DFT-PBEsol gives TiIrSi2 (space group P2_1/m) (+2.25% uniaxial deformation along [001]) a d_max from Ti to its first coordination shell of 2.658 Å and a ⟨ε⊥⟩ of -0.761 %.
DFT-PBEsol predicts that Zn2SnSiO6 (space group R3) has a calculated density of 6.284 g cm⁻³, a nearest-neighbor distance averaged over all atoms of 1.867 Å, a unit-cell parameter a of 5.076 Å, a lattice constant c of 13.27 Å and an average nearest-neighbor distance at the 6-coordinate Si site of 1.814 Å.
DFT-PBEsol gives NiAs-type IrSn (+4.5% uniaxial deformation along [1-100]) a density of electronic states g(E) within roughly 0.2 eV on either side of the Fermi level of 0.451 states/eV per atom and an average vF of 6.788 10⁵ m/s.
Vashishta (force field) predicts that 4H-SiC (space group P6_3mc) (-0.5% biaxial strain parallel to (10-10)) has a strain energy of 0.706 meV atom⁻¹ and a mean biaxial stress (tension positive) of -2.170 GPa.